Simulation summary

barium copper sulfur fluoride in P4/nmm, Ba_Cu defect, in the growth limit that most favours this defect by r2SCAN with HSE06 band edges → E_f(q = +1, EF = E_VBM) 3.25 eV, E_f(q = -1, EF = E_VBM) 7.92 eV, E_f(q = -2, EF = E_VBM) 10.72 eV, E_f(q = -3, EF = E_VBM) 13.50 eV
alpha-quartz GeO2 in P3121, Al on Ge's site next to Y on Ge's site by HSE06 (remark: Al_Ge–Y_Ge can rearrange into a lower defect; shallow levels aren't counted) → lowest stable q -2 e
Yb-123 (Ba2YbCu3O7), (011) surface, top layer a half-occupied layer of O, then O and Cu by r2SCAN → local magnetic moment of the topmost Cu atoms 0.47 μ_B, local magnetic moment of the topmost Yb atoms 0.86 μ_B
pyrochlore calcium pyrotantalate by r2SCAN → E_coh (SOC) 6.86 eV/atom
MgZn3S4 in I-42m, Al on Zn's site, site 2b at 0 0 0.5 by HSE06 → donor level (1+/0) above Ev 3.57 eV, donor level (1+/0) below Ec 0.05 eV
trigonal cesium bismuth bromide(10-10) slab, top layer a half-occupied layer of CsBr, then 2 Br, from the bulk band edges by r2SCAN+rVV10 → EA 3.37 eV
Si2(CN2)N2 in Aea2, B on C's site by r2SCAN with HSE06 band edges (remark: further charges may be stable) → PL FWHM (300 K, electron capture, initial charge 0) 0.62 eV
delafossite AgScO2 in R-3m, V_Sc defect by r2SCAN with HSE06 band edges (remark: further charges may be stable) → triple acceptor level (2-/3-) above Ev 0.95 eV, triple acceptor level (2-/3-) below Ec 2.56 eV